Calculated properties

sulfur–argon neutral-atom pair in isolation, S → Ar (at rest), vs. E_lab, classical scattering on the repulsive part of V(r), lowest state found / scalar-relativistic r²SCAN (remark: not checked against measurements) / nuclear contribution to the stopping cross section at 180 eV: 298 eV Å² / nuclear contribution to the stopping cross section at 541 eV: 514 eV Å² / nuclear contribution to the stopping cross section at 1803 eV: 737 eV Å² / nuclear contribution to the stopping cross section at 5408 eV: 949 eV Å²
tin–antimony neutral-atom pair in isolation, Sn → Sb (at rest), vs. E_lab, classical scattering on the repulsive part of V(r), lowest state found / scalar-relativistic r²SCAN (remark: not checked against measurements) / nuclear contribution to the stopping cross section at 197 eV: 547 eV Å² / nuclear contribution to the stopping cross section at 592 eV: 1080 eV Å² / nuclear contribution to the stopping cross section at 1975 eV: 2050 eV Å² / nuclear contribution to the stopping cross section at 5925 eV: 3310 eV Å²